Simulation summary

Formula  Space group  System  Theory  Ionization energy [eV]
ordered ZnS₀.₆Te₀.₄ (100) surface  C2  4.5 Å film  PBE  5.7